Within HSE06, Sc4SnC2Se (space group P-6m2, No. 187) (remark: doubtful: it includes the strain energy of another functional's geometry) is found to have a formation enthalpy of -1.10 eV per atom.
Within r2SCAN, a neutral Ta vacancy defect in Ca2LaTaN4 (space group Pmn21, No. 31) (calculated in a cell of 32 atoms) is found to have a computed energy gap between occupied and unoccupied states of 0.491 eV.